Simulation summary

OFR2 gives Lu4SnGeTe2 (space group No. 82) an energy of formation of -0.53 eV/atom.

r2SCAN gives TaNbMo2P4 (space group P3m1) an energy of formation of -0.85 eV/atom.

HSE06 gives Pt3Zn2 (space group No. 166) (remark: doubtful: it includes the strain energy of another functional's geometry) an energy of formation of -0.48 eV/atom.

HSE06 predicts that Hf3Cu (space group No. 123) (remark: doubtful: it includes the strain energy of another functional's geometry) has an energy of formation of -0.04 eV/atom.

PBEsol+D3 gives InSbSe (space group No. 6) (remark: doubtful: it includes the strain energy of another functional's geometry) an energy of formation of -0.27 eV/atom.

PBEsol gives NaLi5O6 (space group No. 155) an energy of formation of -1.32 eV/atom.

r2SCAN+D3(BJ)-ATM predicts that Zr4ZnCdO (space group No. 2) (remark: doubtful: it includes the strain energy of another functional's geometry) has an energy of formation of -0.95 eV/atom.

r2SCAN+D3(BJ)-ATM+SOC gives SrBiBS4 (space group No. 12) (remark: doubtful: it includes the strain energy of another functional's geometry) an energy of formation of -1.09 eV/atom.

LDA gives CaPdCuGa (space group No. 160) (remark: doubtful: it includes the strain energy of another functional's geometry) an energy of formation of -0.49 eV/atom.

r2SCAN gives La3Ru2Cu4 (space group No. 12) an energy of formation of -0.12 eV/atom.

r2SCAN-L predicts that PtNiSi (space group No. 129) (remark: doubtful: it includes the strain energy of another functional's geometry) has an energy of formation of -0.57 eV/atom.

r2SCAN gives RhIn2 (space group No. 140) (remark: doubtful: it includes the strain energy of another functional's geometry) an energy of formation of -0.40 eV/atom.